Computed values

- FeSrB (No. 129), point defect Ca_Sr, 1 of 8 replaced: PBEsol+DMFT largest persistent d-electron local moment in the paramagnet 0.562 μ_B, maximum short-time (τ = 0) d-shell moment 1.746 μ_B